compound; system; method; remark; log10 reaction rate (s⁻¹ per free site, from gas, 1 Torr, 25 °C); log10 reaction rate (s⁻¹ per free site, from gas, 1 Torr, 250 °C); log10 reaction rate (s⁻¹ per free site, from gas, 1 Torr, 600 °C); log₁₀[k(25 °C)/s⁻¹] for reaction from the adsorbed complex; log₁₀[k(250 °C)/s⁻¹] for reaction from the adsorbed complex
α-quartz SiO2(0001) (bare, siloxane-bridged surface, no silanols); "etch step (*O)SiF3 + Cl2(g) → *OCl + SiClF3(g) (Cl2 breaking the last Si-O back bond; once the site has reacted with 3 HF), cell area 1.44 nm²"; transition-state theory on r²SCAN+rVV10; "this method missed its lab check on barriers; a lower path may exist"; -41.1; -22.6; -12.7; -34.9; -15.2